Calculated properties

When gaseous AgO (name: silver monoxide) is calculated with G0W0@ωB97X-D3(BJ)//ωB97X-D3(BJ) (remark: not checked against measurements), the vertical ionization energy from occupied level 7 (counted from the HOMO, degenerate levels as one) is 25.1 eV and the vertical ionization energy from occupied level 8 (counted from the HOMO, degenerate levels as one) is 27.5 eV. When gaseous Si(NCO) (name: (isocyanato)silicon) is calculated with G0W0@ωB97X-D3(BJ)//ωB97X-D3(BJ) (remark: not checked against measurements), the vertical ionization energy from occupied level 7 (counted from the HOMO, degenerate levels as one) is 17.6 eV, the vertical ionization energy from occupied level 8 (counted from the HOMO, degenerate levels as one) is 20.2 eV, the vertical ionization energy from occupied level 9 (counted from the HOMO, degenerate levels as one) is 29.3 eV and the vertical ionization energy from occupied level 10 (counted from the HOMO, degenerate levels as one) is 34.3 eV.